Simulation summary

Q: What does LDA give for Ta on the Zr site in hexagonal Sc-Zr-Al compound Sc2ZrAl6 in P6/mmm (1 in 6)?
A: The density of electronic states g(E) within roughly 0.4 eV on either side of the Fermi level is 0.402 states/eV per atom.

Task: estimate the BEEF-vdW result for a neutral Al-on-B antisite in Ru4Al3B2 in P4/mmm (36-atom cell).
Answer: density of electronic states g(E) within roughly 0.4 eV on either side of the Fermi level 0.297 states/eV per atom